DFT results

formula	symmetry	system	theory	remark	result
InAlB2Sb4	Cm	-3% biaxial strain in the (001) plane	LDA	-	DOS within ~0.2 eV of E_F 0.148 states/eV per atom
HfS4V	P-4m2, No. 115	-	PBEsol	-	DOS within ~0.2 eV of E_F 0.524 states/eV per atom; spin polarisation near the Fermi level 88.88 %; maximum local spin moment 1.266 μB
CNNbTa	P63mc, No. 186	+1.6% biaxial strain in the (0001) plane, other dimensions held	PBEsol	-	DOS within ~0.2 eV of E_F 0.306 states/eV per atom; E_strained − E_unstrained 11.87 meV/atom; ⟨σ_∥⟩ (tension positive) 10.67 GPa
NiSi2Ti	P4/mmm, No. 123	-	LAK	-	DOS within ~0.2 eV of E_F 0.462 states/eV per atom; mean Fermi velocity ⟨v_F⟩ 4.515 10⁵ m/s
IrRh2	P-3m1, No. 164	-2.4% biaxial strain in the (0001) plane	PW91	-	DOS within ~0.2 eV of E_F 1.163 states/eV per atom
BiCuOTe	P4/nmm, No. 129	-	PBE	-	DOS within ~0.2 eV of E_F 0.091 states/eV per atom
O4TiV	-	two-dimensional crystal, +1.5% uniaxial strain in its plane, at right angles to a shortest lattice vector, other dimensions held	PBE	-	DOS within ~0.2 eV of E_F 0.551 states/eV per atom; spin polarisation near the Fermi level 100 %; maximum local spin moment 0.981 μB; E_strained − E_unstrained 2.055 meV/atom; uniaxial stress (tension positive) 1.978 N/m
BPd2	I4/mcm, No. 140	on the lattice of Ni2B	PBEsol	-	DOS within ~0.2 eV of E_F 0.330 states/eV per atom
PdSr	Cmcm, No. 63	on the lattice of SrPb	PBE	-	DOS within ~0.2 eV of E_F 0.545 states/eV per atom; mean Fermi velocity ⟨v_F⟩ 4.338 10⁵ m/s
Ag2Pb	Fm-3m	-	revPBE+D3(BJ)	doubtful	DOS within ~0.2 eV of E_F 0.387 states/eV per atom
NiPd3	Pm-3m, No. 221	-	LAK	-	DOS within ~0.2 eV of E_F 1.206 states/eV per atom; mean Fermi velocity ⟨v_F⟩ 2.955 10⁵ m/s; spin polarisation near the Fermi level -77.12 %; maximum local spin moment 1.131 μB
Ba3CaN2O	P4/mmm, No. 123	-	r2SCAN	-	DOS within ~0.2 eV of E_F 0.611 states/eV per atom